Calculated properties

[GGA-PBEsol] Ta6VC7 in R-3m, #166, W_Ta (site 1 of 3), 5.56% W-doped: near-Fermi-level density of states (DOS, window half-width ≈ 0.4 eV) = 0.359 states/eV per atom
[GGA-PBEsol] ZnO in Pnma, #62, (100) facet, 8.5 Å slab: surface energy = 0.7 J/m^2
[r2SCAN+rVV10] HfMnIr2 in Fm-3m, #225, (110) facet, 8.9 Å slab: surface energy = 2.6 J/m^2
[r2SCAN+SOC] Zr3Ir2RhIn3 in P-62m, #189 (remark: doubtful: the average over energy may be far from the value at the Fermi level itself, and can even change the other way): near-Fermi-level density of states (DOS, window half-width ≈ 0.4 eV) = 0.471 states/eV per atom
[PBEsol+DMFT] RbVSe2 in Fddd, #70, Va_Rb⁰, 32-atom supercell: largest long-lived d-shell local moment in the paramagnetic state = 1.094 Bohr magnetons, max. instantaneous d moment = 2.009 Bohr magnetons
[HSE03] HfZr4CN4 in Imm2, (010) surface, 9.1 Å film: E_vac − E_F = 2.1 eV
[r²SCAN] Ti2ZrMoSe8, S_Se (next to 1 Mo and 2 Ti) in a sheet, 1 in every 16 substituted: unit-cell parameter a = 6.206 Å, unit cell dimension b = 7.184 Å, geometric thickness (center to center of the outermost atoms) = 3.175 Å, mean dopant-site bond length (CN = 3) = 2.426 Å, areal strain based on area per atom = -0.532 %
[PBEsol+DMFT] Fe8Ga in I4/mmm, #139, v_Fe⁰ (8-fold site), 27-atom supercell: largest long-lived d-shell local moment in the paramagnetic state = 2.204 Bohr magnetons, max. instantaneous d moment = 2.594 Bohr magnetons
[r2SCAN+rVV10] A15 Cr3Pt in Pm-3n, #223: near-Fermi-level density of states (DOS, window half-width ≈ 0.4 eV) = 1.305 states/eV per atom
[PBEsol+SOC] U2O2Te in I4/mmm, #139, (101) facet, 11.1 Å slab: largest local magnetic moment (spin contribution) = 2.312 Bohr magnetons, magnitude of the largest atomic orbital magnetic moment = 3.009 Bohr magnetons
[WC] TaMoN in P4/nmm, Na substituting for Mo, 1 in 8: near-Fermi-level density of states (DOS, window half-width ≈ 0.4 eV) = 0.364 states/eV per atom
[r²SCAN] Ga2GeS in I-42d, #122, (110) facet, 7.9 Å slab: ionisation energy = 5.1 eV
[rev-vdW-DF2] NbS2 in Cmcm, #63: near-Fermi-level density of states (DOS, window half-width ≈ 0.4 eV) = 0.715 states/eV per atom
[HSE] Hf3ZrNi4Ga2BiSb in C2: E_form = -0.7 eV atom⁻¹
[PET-MAD-S 1.6 (machine-learned potential)] SnZn2Sb2 in I4cm, #108: G_H = 22.81 GPa, E_VRH = 59.49 GPa, C11 = 86.68 GPa, C12 = 38.30 GPa, C13 = 32.48 GPa, C33 = 77.34 GPa
[HSE] Au3Cu2, (001) film, ~13 Å thick ({111} of the parent tetragonal lattice), outermost Au replaced by Zn: calculated VBM–CBM gap = 0.0 eV
[GGA-PBEsol] T′-La2CuO4 in I4/mmm, Gd substituting for La, 1 in 10: near-Fermi-level density of states (DOS, window half-width ≈ 0.4 eV) = 0.256 states/eV per atom, spin polarisation in the vicinity of the Fermi level = 7.99 %, net spin magnetization integrated over the cell = 6.987 Bohr magnetons, largest local magnetic moment (spin contribution) = 6.844 Bohr magnetons
[GGA-PBEsol] chalcopyrite-type BeSiP2: incompressibility = 98 GPa
[PET-OMAD-S (machine-learned potential)] K2HfH6 in P-62m, #189: G_H = 26.70 GPa, E_VRH = 63.97 GPa, C11 = 68.03 GPa, C12 = 14.61 GPa, C13 = 12.60 GPa, C33 = 107.7 GPa
[r²SCAN] Sc6Hf3TiN8 in Cm, #8: calculated VBM–CBM gap = 0.0 eV
[GGA-PBEsol] MgRuO4 in P2/c, (001) surface, 5.0 Å film: E_vac − E_F = 5.6 eV
[PET-OMAD-S (machine-learned potential)] Ca3STe2 in P63/mmc, #194, v_S⁰, 36-atom supercell, referenced to the pure elements: E_form = 4.5 eV
[r2SCAN+D3(BJ)] Cu2GeS2Se in Imm2, #44, (010) facet, 22.4 Å slab (remark: doubtful: it includes the strain energy of another functional's geometry): surface energy = 0.6 J/m^2
[DFT-LDA] USb2O6 in C2/m, #12, sheet, 1 layer thick: ionisation energy = 6.6 eV